Computed values

Crystal  Case  Method  Remark  Result
(0001) surface of LaF3  ligand transfer F* + AlCl(CH3)2 → Cl* + AlF(CH3)2, which hands Cl to a top La atom (originally bonded to 9 F; already with 2 Cl in place of as many F), cell area 1.33 nm²  rev-vdW-DF2//r2SCAN+rVV10  r2SCAN+rVV10 missed its lab check on barriers; a higher saddle may lie on the way; a lower path may exist; the saddle may be that of another motion  activation barrier relative to the adsorbed state 0.54 eV; transition state energy with respect to the separated reactants -1.05 eV; activation energy of the reverse reaction, measured from the adsorbed products 0.93 eV
Cd-doped Ge (Fd-3m, 6.8×10²⁰ cm⁻³, 1.56 at.% substitutional Cd)  neutral dopants in a periodic supercell, undoped r2SCAN lattice parameters, without SOC, CBM taken at L  TASK on r2SCAN geometries  the same calculation in HSE06 missed its lab check; the band is ill-defined at some k-points; the mass is rough, as the band is strongly mixed  hole effective mass from the plasma frequency 0.322 m0; unscreened plasma energy ħω_p 2.42 eV